formula  space group  theory  result
C3H4N2OS  P2_1/c  r2SCAN+rVV10 shifted to the HSE06 gap  direct absorption edge (α = 1 μm⁻¹) 4.95 eV; theoretical absorption threshold measured from the band-gap energy 0.10 eV; direct absorption edge (α = 10 μm⁻¹) 4.99 eV; direct absorption coefficient at 589 nm 0.00 per μm; ideal PCE at 0.5 μm absorber thickness (direct transitions only) 0.0 %
Cu3AsSe2S2  Fmm2  r2SCAN  solar absorptivity of the opaque material 66 %; luminous transmittance T_lum for a 10 nm thin film 47 %; hyperbolic window width 0.00 eV; average imaginary part of the interband relative permittivity (800–2500 nm) 14
Sc2Gd2BI5  C2/m  r2SCAN+rVV10  absolute value of the spin moment μS at the Gd site (SOC included) 7.05 μB
simple cubic Bi  Pm-3m  r2SCAN+rVV10  σ_abs/V for a small spherical nanoparticle in water at λ = 400–700 nm 1.1 μm²/μm³; σ_abs/V for a small spherical nanoparticle in water at λ = 700–1350 nm 0.18 μm²/μm³